Q: What does rev-vdW-DF2 give for NH₃(ads) on Br-precovered Mo(321) with an Br areal density of 7.2 × 10^14 cm⁻² (1.11 nm² surface supercell)?
A: The shortest bond from adsorbate N to surface Mo is 2.29 Å and the N-H bond length within the adsorbate is 1.03 Å.